Calculated properties

crystal  space group  functional  result
V2Te2O9  Fdd2  r2SCAN shifted to the HSE06 gap  refractive index n along [100] at λ = 589 nm 2.30; refractive index along the b axis at 589 nm 2.37; refractive index for 589 nm light polarised parallel to the c-axis 2.33
Ti₃Fe₄Al  #123  r2SCAN  Re εr at 633 nm wavelength 18; dielectric loss factor ε″ at 633 nm wavelength 30
Ag₂PdF₅  #71  HSE06  largest absolute integrated magnetization in any Pd atomic sphere 0.56 μB
Rb₄BeSb₂  #166  r2SCAN+rVV10  abs(CQ) for Sb 39.1 MHz; highest Sb NQR frequency 11.7 MHz
Co₂GaAl  #225  r2SCAN  maximum integrated spin magnetization within an atomic sphere 0.70 μB
Rb₂AcNpSe₄  #10  r2SCAN+rVV10  V/N 34.0 Å^3/atom
Rb₂BiNpO₆  #225  HSE06  calculated Eg^dir 2.27 eV; calculated Eg^SOC 1.74 eV; calculated lowest direct energy gap with spin–orbit effects 2.07 eV
MgIn8Sn2  C2/m  r2SCAN  mean Bader atomic volume of magnesium 7.4 Å^3; mean Bader atomic volume of indium 29.9 Å^3; mean Bader atomic volume of tin 33.5 Å^3
FrV5Te8  C2/m  r2SCAN+rVV10  francium electric field gradient (Vzz) 18.8 ×10²¹ V/m²; Fr-site field-gradient asymmetry parameter 0.37
Ba4MgSbO8  Cmmm  r2SCAN  V/N 16.0 Å^3/atom
CoZn₄  #87  r2SCAN  product of resistivity and electron mean free path along the least favourable axis 21.9 ×10⁻¹⁶ Ω m²; spin polarization P of the electric current 99 %
TlMgMnBr5  C2/c  HSE06  calculated Eg^dir 4.72 eV; calculated Eg^SOC 4.43 eV